First-principles data

With r²SCAN+rVV10, we obtain for the (101) surface of chalcopyrite CuGaSe2 [I-42d] a γ_surf of 0.62 J/m2.
With DFT-r2SCAN, we obtain for a (001) slab of tetragonal Ag3SnGe4P6 [I-42m] (remark: may be polar) a γ_surf of 0.84 J/m2.
Calculations on a (102) slab of tetragonal Ti3V2Re4Pd [P4/mmm] with DFT-r2SCAN yield a γ_surf of 3.03 J/m2.
Calculations on a (-111) slab of triclinic Li2Mg2Hg3Al2S9 [P1] with r²SCAN+rVV10 yield a γ_surf of 0.61 J/m2.
Calculations on a (30-32) slab of hexagonal Cu2Ga [P-62m] with DFT-r2SCAN yield a γ_surf of 1.16 J/m2.
With DFT-r2SCAN, we obtain for a (0001) slab of trigonal TlTiTe2 [P-3m1] a γ_surf of 0.19 J/m2.
With r²SCAN+rVV10, we obtain for a (001) slab of tetragonal LiBaPt [P4/nmm] a γ_surf of 0.48 J/m2.
Calculations on the (114) surface of AcAl2 [I41/amd] with DFT-r2SCAN yield a γ_surf of 1.14 J/m2.